r²SCANh predicts that Au_Hg in BeCdHgSe3 in #156 (1 out of 4) (remark: doubtful: a missing or small moment may come from starting with too little spin, or none) has a theoretical widest gap in the density of states around E_F of 0.749 eV, a net magnetic moment of the simulation cell (spin only) of 0.000 μB and a largest local magnetic moment (spin contribution) of 0.000 μB.

Experiment gives MoO3 (α, orthorhombic) a band gap of 3.0 eV (bulk, approximate value). HSE06 hybrid DFT predicts that β′-MoO3 in P21/c has a theoretical widest gap in the density of states around E_F of 2.828 eV and a theoretical occupied-unoccupied gap of 2.828 eV.

When Al0.25Ga0.75N (alloy) is measured, the optical gap is 4.2 eV (film, nanostructure, 10 K, approximate absorption edge, waveguide layer in GaN quantum dot heterostructure, photoluminescence excitation). r2SCAN meta-GGA gives AlGa3N4 in P-43m a theoretical widest gap in the density of states around E_F of 2.791 eV and a theoretical occupied-unoccupied gap of 2.791 eV.

PBE0@PBE predicts that neutral C_i in ordered Zn0.5Cd0.5CO3 in #148 (supercell of 40 atoms) has a theoretical widest gap in the density of states around E_F of 4.543 eV and a theoretical occupied-unoccupied gap of 4.543 eV.

GGA-PBE predicts that TiVO3 in #148 has a theoretical widest gap in the density of states around E_F of 0.223 eV and a theoretical occupied-unoccupied gap of 0.223 eV.

HSE06 hybrid DFT gives neutral Va_Zr in beta-ZrNI (supercell of 24 atoms) (remark: doubtful: the moment doesn't fit the electron count, so bands are partly filled on this k-mesh) a theoretical widest gap in the density of states around E_F of 1.123 eV, a theoretical occupied-unoccupied gap of 0.000 eV, a net magnetic moment of the simulation cell (spin only) of 1.749 μB and a largest local magnetic moment (spin contribution) of 0.521 μB.

DFT-LDA gives a neutral O interstitial in smithsonite (ZnCO3) in R-3c (40-atom cell) a theoretical widest gap in the density of states around E_F of 3.448 eV and a theoretical occupied-unoccupied gap of 3.448 eV.

PBE0 predicts that neutral Va_Si (site 1 of 2) in ordered Ge0.5Si2.5N4 in #82 (supercell of 28 atoms) has a theoretical widest gap in the density of states around E_F of 2.624 eV, a theoretical occupied-unoccupied gap of 2.212 eV, a net magnetic moment of the simulation cell (spin only) of 4 μB and a largest local magnetic moment (spin contribution) of 0.526 μB.